compound; measured; method; remark; result
tetragonal CuAlS2(101)/cubic Si(110) heterostructure; -; r²SCAN+rVV10 with HSE06 band edges; -; "valence band discontinuity ΔE_v (positive if higher in CuAlS2) -0.909 eV; conduction band discontinuity ΔE_c (positive if higher in CuAlS2) 1.11 eV"
tetragonal K2MgH4(001)/orthorhombic CaSnO3(010) heterostructure; -; r²SCAN+rVV10 with HSE06 band edges; -; "valence band discontinuity ΔE_v (positive if higher in K2MgH4) 0.167 eV; conduction band discontinuity ΔE_c (positive if higher in K2MgH4) 0.563 eV"
TiO2(110) [P4_2/mnm]/cubic GaN(110) heterostructure, fit 2; the interface of GaN with TiO2: valence band offset = 0.09 eV (GaN's edge is the higher, oxidised Ti film, XPS), conduction band offset = 0.34 eV (GaN's edge is the higher, oxidised Ti film, XPS); r²SCAN+rVV10 with HSE06 band edges; -; "valence band discontinuity ΔE_v (positive if higher in TiO2) -2.08 eV; conduction band discontinuity ΔE_c (positive if higher in TiO2) -1.71 eV"
Fd-3m Si(100) on Cmc21 Bi2SiO5(100); -; r²SCAN+rVV10 with HSE06 band edges; -; "valence band discontinuity ΔE_v (positive if higher in Si) 2.01 eV; conduction band discontinuity ΔE_c (positive if higher in Si) -0.607 eV"
R3c ZnSnO3(11-20) on R3c LiTaO3(11-20); -; r²SCAN+rVV10 with HSE06 band edges; -; "valence band discontinuity ΔE_v (positive if higher in ZnSnO3) 0.311 eV; conduction band discontinuity ΔE_c (positive if higher in ZnSnO3) -1.79 eV"
cubic KCl(100)/tetragonal CdZnTe2(100) [zincblende (110)] heterostructure, fit 2; -; r²SCAN+rVV10 with HSE06 band edges; -; "valence band discontinuity ΔE_v (positive if higher in KCl) -3.05 eV; conduction band discontinuity ΔE_c (positive if higher in KCl) 2.01 eV"
trigonal ThCu2P2(0001)/hexagonal YSF(0001) heterostructure; -; r²SCAN+rVV10 with HSE06 band edges; -; "valence band discontinuity ΔE_v (positive if higher in ThCu2P2) 2.22 eV; conduction band discontinuity ΔE_c (positive if higher in ThCu2P2) -0.967 eV"
P63mc CdS(11-20) on Immm LiC(112); -; r²SCAN+rVV10 with HSE06 band edges; -; "valence band discontinuity ΔE_v (positive if higher in CdS) 1.69 eV; conduction band discontinuity ΔE_c (positive if higher in CdS) -0.760 eV"
Cc Cu2SiS3(010) on Pm-3m SrZrO3(110); -; r²SCAN+rVV10 with HSE06 band edges; -; "valence band discontinuity ΔE_v (positive if higher in Cu2SiS3) 2.52 eV; conduction band discontinuity ΔE_c (positive if higher in Cu2SiS3) 0.180 eV"
Fm-3m BaSe(100) on P-3m1 BaMg2Sb2(10-11); -; r²SCAN+rVV10 with HSE06 band edges; -; "valence band discontinuity ΔE_v (positive if higher in BaSe) -1.64 eV; conduction band discontinuity ΔE_c (positive if higher in BaSe) -0.142 eV"
Pmc21 AlGaN2(010) [wurtzite (10-10)] on P42/mnm MnF2(100); -; r²SCAN+rVV10 with HSE06 band edges; -; "valence band discontinuity ΔE_v (positive if higher in AlGaN2) -0.437 eV; conduction band discontinuity ΔE_c (positive if higher in AlGaN2) -0.866 eV"
trigonal MgI2(0001)/cubic Li2Se(111) heterostructure; -; r²SCAN+rVV10 with HSE06 band edges; -; "valence band discontinuity ΔE_v (positive if higher in MgI2) -2.12 eV; conduction band discontinuity ΔE_c (positive if higher in MgI2) -1.66 eV"
cubic LiF(100)/cubic TmNiSb(100) heterostructure; -; r²SCAN+rVV10 with HSE06 band edges; 4f levels left out; "valence band discontinuity ΔE_v (positive if higher in LiF) -6.80 eV; conduction band discontinuity ΔE_c (positive if higher in LiF) 4.67 eV"
rhombohedral CuAlO2(01-12)/hexagonal AgAlO2(10-10) heterostructure; -; r²SCAN+rVV10 with HSE06 band edges; -; "valence band discontinuity ΔE_v (positive if higher in CuAlO2) 1.50 eV; conduction band discontinuity ΔE_c (positive if higher in CuAlO2) 2.12 eV"
cubic MgSe(100)/hexagonal GaN(11-20) heterostructure; -; r²SCAN+rVV10 with HSE06 band edges; -; "valence band discontinuity ΔE_v (positive if higher in MgSe) 0.511 eV; conduction band discontinuity ΔE_c (positive if higher in MgSe) -0.152 eV"
cubic ZnSe(111)B/rhombohedral Sb2TeSe2(0001) heterostructure, fit 2; -; r²SCAN+rVV10 with HSE06 band edges; -; "valence band discontinuity ΔE_v (positive if higher in ZnSe) -0.271 eV; conduction band discontinuity ΔE_c (positive if higher in ZnSe) 1.57 eV"
rhombohedral NaN3(01-12)/tetragonal Bi2O2Se(101) heterostructure; -; r²SCAN+rVV10 with HSE06 band edges; -; "valence band discontinuity ΔE_v (positive if higher in NaN3) -1.24 eV; conduction band discontinuity ΔE_c (positive if higher in NaN3) 3.05 eV"
rhombohedral GeSb2Te4(0001)/cubic SrO(100) heterostructure; -; r²SCAN+rVV10 with HSE06 band edges; -; "valence band discontinuity ΔE_v (positive if higher in GeSb2Te4) 0.809 eV; conduction band discontinuity ΔE_c (positive if higher in GeSb2Te4) -3.74 eV"
orthorhombic NaAlF4(010)/monoclinic BiO2(100) heterostructure; -; r²SCAN+rVV10 with HSE06 band edges; -; "valence band discontinuity ΔE_v (positive if higher in NaAlF4) -2.65 eV; conduction band discontinuity ΔE_c (positive if higher in NaAlF4) 4.33 eV"
rhombohedral BiFeO3(11-20)/rhombohedral Ba3V2O8(01-12) heterostructure; -; r²SCAN+rVV10 with HSE06 band edges; -; "valence band discontinuity ΔE_v (positive if higher in BiFeO3) 0.924 eV; conduction band discontinuity ΔE_c (positive if higher in BiFeO3) -1.04 eV"
cubic SrO(100)/orthorhombic Sr2PdO3(101) heterostructure; -; r²SCAN+rVV10 with HSE06 band edges; -; "valence band discontinuity ΔE_v (positive if higher in SrO) -0.832 eV; conduction band discontinuity ΔE_c (positive if higher in SrO) 1.91 eV"
hexagonal MoS2(0001)/cubic HfO2(111) heterostructure; the interface of HfO2 with MoS2: conduction band offset = 1.52 eV (HfO2's edge is the higher, monolayer MoS2); r²SCAN+rVV10 with HSE06 band edges; -; "valence band discontinuity ΔE_v (positive if higher in MoS2) 2.23 eV; conduction band discontinuity ΔE_c (positive if higher in MoS2) -1.76 eV"
I23 Bi12SiO20(110) on Ia-3 Sc2O3(110); -; r²SCAN+rVV10 with HSE06 band edges; -; "valence band discontinuity ΔE_v (positive if higher in Bi12SiO20) 0.730 eV; conduction band discontinuity ΔE_c (positive if higher in Bi12SiO20) -1.59 eV"
cubic BaSe(100)/trigonal SrMg2Bi2(10-11) heterostructure; -; r²SCAN+rVV10 with HSE06 band edges; -; "valence band discontinuity ΔE_v (positive if higher in BaSe) -2.27 eV; conduction band discontinuity ΔE_c (positive if higher in BaSe) -0.165 eV"